Computed values

crystal & symmetry & case & theory & remark & log10 of the equilibrium concentration of dissolved He in atoms per host atom at 100 °C & log10 of the equilibrium concentration of dissolved He in atoms per host atom at 400 °C & log10 of the equilibrium concentration of dissolved He in atoms per host atom at 800 °C \\
\hline
tantalum monocarbide & Fm-3m & He_{i}, helium pressure of 1 bar, provided no compound is formed & RPBE on rescaled r2SCAN geometries & not checked against measurements & -89.7 & -52.6 & -35.5 \\
tungsten & Pm-3n & He–vacancy complex, the lowest of the inequivalent W sites, vacancies in equilibrium, under 1 bar of He, if no compound forms & r2SCAN+rVV10 on rescaled r2SCAN geometries & not checked against measurements & -83.1 & -48.8 & -32.9 \\